First-principles data

CH3CH2CH2CH3* on Ru(0001) was studied in rev-vdW-DF2 (remark: this method missed its lab check on binding energies), where its adsorption free energy in the harmonic approximation at 200 °C and 10 Pa equals 0.58 eV, its adsorption free energy in the harmonic approximation at 300 °C and 10 Pa equals 0.81 eV and its adsorption free energy in the harmonic approximation at 400 °C and 10 Pa equals 1.04 eV. Within r²SCAN+rVV10, polar orthorhombic (Pca21) HfO2 with Ti on 6.25% of the cation sites ((111)-oriented film at +3% biaxial strain, single Hf30Ti2O64 special quasirandom structure) (remark: not checked against measurements) is found to have a cell length a of 5.317 angstrom, a lattice parameter b of 5.060 angstrom and a lattice constant c of 5.072 angstrom.